Calculated properties

formula; space group; functional; result
AsPdSr; P63/mmc; DFT (r2SCAN); "vibrational free energy (50 K) 21 meV/atom; vibrational free energy (100 K) 15 meV/atom; vibrational free energy (200 K) -11 meV/atom; vibrational free energy (298 K) -49 meV/atom; vibrational free energy (600 K) -209 meV/atom; vibrational free energy (1000 K) -482 meV/atom"
PPd5Zn; P4/mmm; DFT (r2SCAN); resistivity at 300 K 12.0 μΩ cm